Simulation summary

formula; space group; system; functional; remark; result
ilmenite-type sodium niobate; -; uniaxially strained by -1% along [11-20]; PET-OMat-S (machine-learned potential); -; "E_strain 0.560 meV atom⁻¹; stress along the uniaxial loading direction (positive for tension) -1.322 GPa"
orthorhombic scandium tantalate (ScTaO4); Cmmm, orthorhombic; (001)-plane biaxial strain: -0.8%; PBEsol; -; "E_strain 1.915 meV atom⁻¹; average in-plane stress (σxx + σyy)/2 (tensile > 0) -2.895 GPa"
rhombohedral ordered CdS0.6Se0.4; R3m, rhombohedral; uniaxially strained by +0.75% along [0001]; PET-MAD-S 1.6 (machine-learned potential); -; "E_strain 0.296 meV atom⁻¹; stress along the uniaxial loading direction (positive for tension) 0.467 GPa"
tetragonal ordered YTa0.5Nb0.5O4; P-4m2, tetragonal; (100) biaxial strain, ε∥ = -1.5%, ε⊥ = 0; PET-MAD-S 1.6 (machine-learned potential); -; "E_strain 8.444 meV atom⁻¹; average in-plane stress (σxx + σyy)/2 (tensile > 0) -6.305 GPa"
trigonal CGaGeTa; P3m1, trigonal; (0001)-plane biaxial strain: -1%; SevenNet-0 (machine-learned potential); doubtful: it relaxed to a cell whose proportions differ from the given one's by over 8%; "E_strain 1.117 meV atom⁻¹; average in-plane stress (σxx + σyy)/2 (tensile > 0) -1.040 GPa"
SnMgO2; P21/m; -1.5% biaxial strain in the (001) plane; PBEsol; -; "E_strain 1.604 meV atom⁻¹; average in-plane stress (σxx + σyy)/2 (tensile > 0) -0.913 GPa"
rhombohedral ordered InP0.75As0.25; R3m, rhombohedral; sheared by +2.25% between the [1-100] and [0001] axes; PBEsol; -; "E_strain 1.125 meV atom⁻¹; tangential stress 0.617 GPa"
orthorhombic GeO6Si2; C222, orthorhombic; (100)-plane biaxial strain: +2.4%; r2SCAN; -; "E_strain 9.400 meV atom⁻¹; average in-plane stress (σxx + σyy)/2 (tensile > 0) 4.340 GPa"
TaGeSi; I4mm; -2% uniaxial strain along [110]; PET-OMat-S (machine-learned potential); -; "E_strain 6.131 meV atom⁻¹; stress along the uniaxial loading direction (positive for tension) -6.471 GPa"
Ga3AlO6; Cm; +1% uniaxial strain along [010]; PET-OMat-S+D3(BJ) (machine-learned potential); -; "E_strain 0.896 meV atom⁻¹; stress along the uniaxial loading direction (positive for tension) 2.764 GPa"
trigonal W2MoS6 (tungsten molybdenum sulfide); P3m1, trigonal; (0001)-plane biaxial strain: +1.5%; LDA; -; "E_strain 6.801 meV atom⁻¹; average in-plane stress (σxx + σyy)/2 (tensile > 0) 4.409 GPa"
trigonal Pb3HfZr2O9 (lead hafnium zirconium oxide); P3m1, trigonal; (0001)-plane biaxial strain: +1.5%; SevenNet-l3i5 (machine-learned potential); -; "E_strain 4.999 meV atom⁻¹; average in-plane stress (σxx + σyy)/2 (tensile > 0) 3.506 GPa"
monoclinic ordered PbSnSe0.5S0.5Te; Pm, monoclinic; (001)-plane biaxial strain: -1%; PBE; -; "E_strain 1.275 meV atom⁻¹; average in-plane stress (σxx + σyy)/2 (tensile > 0) -0.657 GPa"
tetragonal LiCuIn2Te4 (lithium copper indium telluride); I-4, tetragonal; (001)-plane biaxial strain: +1%; PET-MAD-S 1.6 (machine-learned potential); -; "E_strain 0.756 meV atom⁻¹; average in-plane stress (σxx + σyy)/2 (tensile > 0) 0.382 GPa"
rock-salt silver chloride; Fm-3m, cubic; (110)-plane biaxial strain: -1.5%; GFN1-xTB (tight binding); -; "E_strain 1.518 meV atom⁻¹; average in-plane stress (σxx + σyy)/2 (tensile > 0) -0.762 GPa"
monoclinic AsCdTe3; C2/m, monoclinic; (001)-plane biaxial strain: -1%; PBE+D3(BJ); -; "E_strain 1.296 meV atom⁻¹; average in-plane stress (σxx + σyy)/2 (tensile > 0) -0.616 GPa"
orthorhombic intermetallic Ni5CuAl6; Cmmm, orthorhombic; sheared by +1.2% between the [001] and [100] axes; MACE-MPA-0 (machine-learned potential); -; "E_strain 0.608 meV atom⁻¹; tangential stress 1.338 GPa"
CdZn2SSe2; Cm; -0.5% uniaxial strain along [100]; Stillinger-Weber (force field); -; "E_strain 0.178 meV atom⁻¹; stress along the uniaxial loading direction (positive for tension) -0.498 GPa"
trigonal Ga2AlAs3 (gallium aluminum arsenide); P3m1, trigonal; (10-10)-plane biaxial strain: -1.6%; PBE; -; "E_strain 5.381 meV atom⁻¹; average in-plane stress (σxx + σyy)/2 (tensile > 0) -2.272 GPa"
orthorhombic ordered FeSe0.75Te0.25; Pmm2, orthorhombic; (001)-plane biaxial strain: -1%; SevenNet-l3i5 (machine-learned potential); -; "E_strain 0.130 meV atom⁻¹; average in-plane stress (σxx + σyy)/2 (tensile > 0) -0.555 GPa"
monoclinic Ba4NbS8Sb; C2/m, monoclinic; uniaxially strained by -1.2% along [010]; SevenNet-l3i5 (machine-learned potential); -; "E_strain 0.792 meV atom⁻¹; stress along the uniaxial loading direction (positive for tension) -0.763 GPa"
monoclinic C3Si5; Cm, monoclinic; (001)-plane biaxial strain: -2.4%; Tersoff (force field); -; "E_strain 14.17 meV atom⁻¹; average in-plane stress (σxx + σyy)/2 (tensile > 0) -7.966 GPa"
ScInN2; R-3m; -1.5% uniaxial strain along [0001]; PET-MAD-S 1.6 (machine-learned potential); -; "E_strain 2.886 meV atom⁻¹; stress along the uniaxial loading direction (positive for tension) -5.246 GPa"
Mg3ZnO4; C2/m; +1% biaxial strain in the (001) plane; PBE; -; "E_strain 1.636 meV atom⁻¹; average in-plane stress (σxx + σyy)/2 (tensile > 0) 2.882 GPa"
tetragonal Fe3Co3Zn2C2 (iron cobalt zinc carbide); P4mm, tetragonal; (001)-plane biaxial strain: -1%; SevenNet-l3i5 (machine-learned potential); -; "E_strain 2.052 meV atom⁻¹; average in-plane stress (σxx + σyy)/2 (tensile > 0) -3.138 GPa"
A7 antimony; -; (0001)-plane biaxial strain: +1%; MACE-MPA-0 (machine-learned potential); -; "E_strain 1.235 meV atom⁻¹; average in-plane stress (σxx + σyy)/2 (tensile > 0) 0.614 GPa"
ice VIII (water); I41/amd, tetragonal; (001)-plane biaxial strain: -0.5%; PBE+D3(BJ); -; "E_strain 0.216 meV atom⁻¹; average in-plane stress (σxx + σyy)/2 (tensile > 0) -0.284 GPa"
HfMoCN; P3m1; -3.6% biaxial strain in the (0001) plane; MACE-MPA-0 (machine-learned potential); -; "E_strain 48.13 meV atom⁻¹; average in-plane stress (σxx + σyy)/2 (tensile > 0) -20.30 GPa"
Ga2TeSe; P-3m1; +1.2% biaxial strain in the (0001) plane; PBE+D3(BJ); -; "E_strain 2.054 meV atom⁻¹; average in-plane stress (σxx + σyy)/2 (tensile > 0) 1.087 GPa"
rhombohedral Al2NP; R3m, rhombohedral; (0001)-plane biaxial strain: -1.5%; revPBE; -; "E_strain 4.910 meV atom⁻¹; average in-plane stress (σxx + σyy)/2 (tensile > 0) -3.266 GPa"
tetragonal mercuric bromide (HgBr2); P42/nmc, tetragonal; (001)-plane biaxial strain: -1%; PET-MAD-S 1.6+D3(BJ) (machine-learned potential); -; "E_strain 0.488 meV atom⁻¹; average in-plane stress (σxx + σyy)/2 (tensile > 0) -0.230 GPa"
orthorhombic ordered AlP0.5As0.25Sb0.25; Pmm2, orthorhombic; uniaxially strained by +1% along [010]; PBE+D3; -; "E_strain 0.781 meV atom⁻¹; stress along the uniaxial loading direction (positive for tension) 1.070 GPa"